## Ag3 Cu1 Hg2 S8 Si2 (No. 1)
HSE06 results
mixing energy relative to Cu$_2$HgSiS$_4$ and Ag$_2$HgSiS$_4$ in the Pmn21 structure: 6.852 meV per atom